First-principles data

IrLa4TeSe2 in #10 was studied in r2SCAN+rVV10, where its La 5d electron count per atom (filled states) equals 2.1, its occupied La 5d band center relative to the Fermi level equals -2.83 eV, its La 4f electron count per atom (filled states) equals 0.2, its occupied La 4f band center relative to the Fermi level equals -2.40 eV, its Ir 5d electron count per atom (filled states) equals 8.0 and its occupied Ir 5d band center relative to the Fermi level equals -2.47 eV.

C18H12Cl2N2O in P-1 was studied in r2SCAN+rVV10, where its ΔH_f equals -0.02 eV per atom.

PtRuSc2 in #225 was studied in r2SCAN meta-GGA, where its N(E_F) including spin-orbit coupling equals 0.22 per eV per atom and its cohesive energy per atom with spin-orbit coupling (SOC) equals 5.83 eV per atom.

Zn3PdY2 in #25 was studied in r2SCAN meta-GGA, where its ε″ (interband, 0.5 eV) equals 107, its ε″ (interband, 0.75 eV) equals 68, its ε″ (interband, 1 eV) equals 39, its ε″ (interband, 1.25 eV) equals 24, its ε″ (interband, 1.5 eV) equals 17 and its ε″ (interband, 2 eV) equals 11.

Within r2SCAN meta-GGA, CaHf2Pd3 in P4/mmm is found to have an ε″ (interband, 3 eV) of 6.2 and an ε″ (interband, 5 eV) of 10.

PtLa2Te in #166 was studied in r2SCAN+rVV10, where its ε″ (interband, 3 eV) equals 9.1 and its ε″ (interband, 5 eV) equals 6.9.

Ru2BiLaO7 in #74 was studied in r2SCAN meta-GGA, where its V/N equals 12.8 Å3/atom.

GaCuLa2Se5 in #36 was studied in r2SCAN with spin–orbit coupling, where its spin splitting of the valence band equals 0.00 meV, its coefficient α of the SOC-induced valence-band spin splitting equals 0.11 eV Å, its spin splitting Δ_CB equals 0.00 meV and its conduction-band spin-splitting coefficient α equals 0.25 eV Å.

Within r2SCAN+rVV10, the 119Sn Mössbauer parameters of Bi2Sn2La5 in #64 is found to have an isomer shift at Sn nuclei (CaSnO3 or SnO2 standard) of 1.88 mm/s, an electric quadrupole splitting at the tin nucleus of -1.10 mm/s, a principal EFG component V_zz at the Sn site of 13.2 ×10²¹ V/m² and a tin electric field gradient (EFG) asymmetry parameter of 0.12.

SnRh4Sr2Ge3 in #115 was studied in r2SCAN meta-GGA, where its NN Rh–Ge separation equals 2.50 Å, its NN Rh–Sn separation equals 2.60 Å and its NN Sr–Rh separation equals 3.29 Å.

Am3AlS6 in #36 was studied in r2SCAN meta-GGA, where its magnitude of the Am spin magnetic moment with spin-orbit coupling equals 5.65 μB, its magnitude of the S spin magnetic moment with spin-orbit coupling equals 0.09 μB and its total spin moment (SOC included) equals 17.55 μB per formula unit.

Within r2SCAN+U, Cr5NiO9 in #147 is found to have a ⟨q_Bader⟩(Ni) of 1.37 e, a ⟨q_Bader⟩(Cr) of 1.90 e and a ⟨q_Bader⟩(O) of -1.21 e.